Crystal & Case & Theory & Remark & Arrhenius Ea of the reaction from the adsorbed state at 400 °C [eV] & Common logarithm of the forward reaction rate coefficient (per second, from the adsorbed state) at 400 °C & Decadic logarithm of the reverse reaction rate constant, k in s⁻¹, at 400 °C & −kB d ln k_des/d(1/T) of the gaseous product at 400 °C [eV] & log10 of the desorption rate constant of the gaseous product in s⁻¹ at 400 °C & log10 of the probability of reaction per gas-surface collision at 400 °C \\
\hline
amorphous SiO2 with 4.1 OH per nm² & reaction O-H* + MoO2Cl2 → O-MoO2Cl* + HCl at a full inhibitor layer of benzotriazole (bound by benzotriazole + OH* → C6H4N3* + H2O; 2.1 per nm²), less one molecule per cell,, 1.45 nm² cell, gas at 10 Pa & transition-state theory on optB88-vdW//r2SCAN+rVV10 & not checked against measurements; one patch of a glass that a learned potential made; the reference layer relaxed to a lower form; the slab has a lower form; with estimated vibrations & 0.98 & 5.9 & 10.1 & 0.38 & 12.4 & -5.6 \\